Computed values

Within DFT (r2SCAN), Sc hopping along the Rh/TiN coincidence interface (Rh(111) ∥ TiN(111), Ti-terminated) (16:13 coincidence cell, rotation angle 13.9°, TiN strained by -0.4% and -0.4%) (remark: this method missed its lab check; an idealized interface; metastable, as the host can rebuild around the defect) is found to have a relative energy of the substitutional Sc–vacancy pair on Rh sites, referenced to the most stable Sc state there of 1.30 eV.